RPBE//r2SCAN+rVV10 predicts that the reaction N-H* + Ga(NMe2)3 → N-Ga(NMe2)2* + HNMe2 (first ligand exchange) on GaN(10-10), with one NH2 on each top Ga and one H on each top N (0.99 nm² cell) (remark: r2SCAN+rVV10 missed its lab check on barriers) has an activation energy from the adsorbed state of 0.98 eV, a TS energy vs. separated reactants of 1.59 eV and an Ea,rev (from adsorbed products) of 0.46 eV.
HSE06 ΔSCF on r2SCAN+rVV10 geometries gives a C atom (bonded to 3 H and N; one of 6 alike) of intact adsorbed Ga(NMe2)3 on hydroxyl-covered (0001) face of alpha-Al2O3 bearing 15.3 bridged OH groups per square nanometre (coverage 0.73 per nm²) (remark: not checked against measurements) a core-level C 1s binding-energy shift (relative to C bonded to 3 H and N in gaseous Ga(NMe2)3) of -1.27 eV.
optB88-vdW//rev-vdW-DF2 predicts that MoCp2Cl2 adsorbed on Mo(110) precovered with 24.0 B per nm² (1.75 nm² cell) (remark: the same calculation in rev-vdW-DF2 missed its lab check on clean surfaces; the search may have missed a lower arrangement of the layer) has an Ead (negative = bound) of -2.13 eV.
PBEsol on r2SCAN geometries gives Ge substituting for Ti in amorphous Ti42Si8N50 (mean over sites) (remark: not checked against measurements; a learned potential made the glass; other atoms move most in some hops; some hops don't start from their lowest state; sites were chosen for an easy hop of the host's atom) a barrier to jump into a neighbouring Ti vacancy of 0.53 eV and an Ea(vacancy hop) − Ea(Ti self-hop), from barrier difference minus vacancy binding of -0.93 eV.